Calculated properties

According to DD-RSH-CAM, Rb2LiSbF6 in Fm-3m has a calculated electronic band gap of 7.9 eV. According to LDA, ordered Si3.5Ge0.5C3 in R3m, rhombohedral (at a pressure of 3 GPa) (remark: doubtful: the average over energy may be far from the value at the Fermi level itself, and can even change the other way) has a density of electronic states g(E) within roughly 0.4 eV on either side of the Fermi level of 0.124 states/eV per atom. According to HSE06, HfNbGaC in P-6m2 has a lowest zone-center optical phonon frequency (negative if imaginary) of 66.06 cm⁻¹. According to HISS, C4O2S4 in P21/c (at 1 GPa) has a calculated minimum direct band gap of 3.889 eV and an orientationally averaged effective hole mass (harmonic average) of 3.266 mₑ. At the SevenNet-0+D3(BJ) (machine-learned potential) level, InGaB2As4 in P1 (-0.75% biaxial strain in the (001) plane) shows a cell volume per atom of 18 Å³/atom. According to MS-B86bl, Mo3CoNi2Si3 in P3m1 (remark: doubtful: it includes the strain energy of another functional's geometry) has a formation energy of 0.1 eV/atom. According to HSE06, AgTlCoCl4 in I-4, tetragonal (uud state) has a calculated electronic band gap of 3.8 eV. According to LDA, B1 cerium(III) nitride (+1% biaxial strain in (111), no Poisson relaxation) has a density of electronic states g(E) within roughly 0.2 eV on either side of the Fermi level of 1.506 states/eV per atom and a mean Fermi velocity ⟨vF⟩ of 1.893 10⁵ m/s. At the HSE03 level, silver chromium thiophosphate in P2/c, monoclinic (remark: not the ground state) shows a net magnetic moment μ of 0.3 μB per atom. According to CHGNet 0.3.0 (machine-learned potential), NaLaCo4O8 in F-43m, cubic (remark: without LO-TO splitting) has a maximum zone-center phonon frequency (no LO-TO splitting) of 609 cm⁻¹. According to BEEF-vdW, IrIn2BiO8 in Cmmm, orthorhombic has a net magnetic moment μ of 0.2 μB per atom. According to HSE06, Mg2GdAg in I4/mmm, tetragonal has a cell volume per atom of 22 Å³/atom.